Computed values

1. monoclinic cobalt metagermanate (001), 9.9 Å thin film: r²SCAN+rVV10 highest spin magnetic moment among all atomic sites 2.645 μ_B
2. cubic PtSbAs (001) [P213, no. 198], 15.6 Å thin film: DFT (r2SCAN) γ_surf 1.01 J/m2
3. cubic yttrium hexaboride [Pm-3m, no. 221], ruthenium atom occupying an yttrium lattice site (RuY), substituted fraction x = 1/8: DFT (LDA) (remark: doubtful: it includes the strain energy of another functional's geometry) energy of substitution 5.20 eV
4. orthorhombic Ni2Cu5Al [Pbam, no. 55], neutral antisite aluminum on the nickel sublattice (AlNi), 32-atom simulation cell: HSEsol average DOS within approximately ±0.4 eV of the Fermi level 0.271 states/eV per atom
5. Ni2AuCuSn4 [P-3m1], Zn substituting for Sn (next to 3 Cu and 3 Ni), 1 in 16: hybrid DFT (HSE06) average DOS within approximately ±0.4 eV of the Fermi level 0.343 states/eV per atom
6. rhombohedral Ti2Au2C [R-3m, no. 166]: BEEF-vdW (remark: doubtful: it includes the strain energy of another functional's geometry) formation energy per atom -0.55 eV/atom
7. Zr2Ti4NbN7 [R-3m]: DFT-PBEsol formation energy per atom -1.79 eV/atom
8. Sc2Ag2C, (11-20) surface slab, about 10 Å thick, orientation given in the ordered crystal's axes, with magnesium in place of the outermost scandium: DFT (r2SCAN) work function φ 3.88 eV